Simulation summary

1. Co3NiSi8 (R-3m), +1% uniaxial strain along [11-20]: GGA-PBE lattice parameter c 37.18 Å, ρ 4.917 g/cm^3, mean distance to the closest neighbouring atom 2.302 Å, shortest Ni–neighbor distance in the first coordination shell 2.337 Å, longest Ni–neighbour distance in the first coordination sphere 2.383 Å, strain averaged over the two transverse directions -0.306 %
2. niobium zirconium titanium silicide (NbZr2TiSi8) (Amm2, orthorhombic): WC calculated Eg 0.00 eV
3. Ge3Se2S4 (P-1): GLLB-SC (remark: doubtful) hole effective mass mh* harmonically averaged over directions 0.735 m_e
4. ordered Ga0.75Al0.25As (P-4m2, tetragonal): PET-OMat-S (machine-learned potential) (remark: without LO-TO splitting) highest optical phonon frequency at Γ 366 cm-1
5. ε-FeSi (P213), +2% biaxial strain in the (111) plane, other dimensions held: r²SCAN strain energy 15.01 meV per atom, mean in-plane stress σ∥ (positive = tensile) 10.88 GPa
6. ordered Hf0.5Zr0.5C (P4/mmm, tetragonal), +1% uniaxial strain along [001]: r²SCAN near-Fermi-level density of states (DOS, window half-width ≈ 0.2 eV) 0.119 states/eV per atom
7. Hf3S4Se2 (P-3m1, trigonal), +1.5% shear strain between [0001] and [1-100]: PBE+D3(BJ) (remark: doubtful: the gap is so narrow that the bands may be crossed or inverted) calculated Eg 0.07 eV
8. lanthanum lithium titanium oxide (LaLiTi2O6) (P4/mmm, tetragonal): GGA-PBE formation enthalpy -3.03 eV per atom
9. ordered InP0.125As0.875 (R3, rhombohedral), -1.5% uniaxial strain along [1-100]: GGA-PBE strain energy 1.208 meV per atom, axial stress under uniaxial loading (tensile positive) -0.990 GPa
10. zinc-blende GaN (F-43m): RPBE calculated smallest direct gap 1.454 eV; vs experiment: band gap 3.3 eV (zincblende, extrapolated to 0 K)
11. Hf3SiO8 (Pmm2): BLYP electron band mass 0.55 m_e
12. barium lead zirconium oxide (BaPbZr2O6) (P4/mmm, tetragonal), -3% uniaxial strain along [110]: rSCAN calculated Eg 3.65 eV